Computed values

cubic Cs$_{3}$AlF$_{6}$ in Fm-3m was studied in DFT (PBE), where its mean electron effective mass equals 0.44 electron masses. zinc-blende CdTe was studied in DFT (r2SCAN), where its mean electron effective mass equals 0.09 electron masses. Measurements on it find an electron mass of 0.11 m_e (zincblende, 300 K).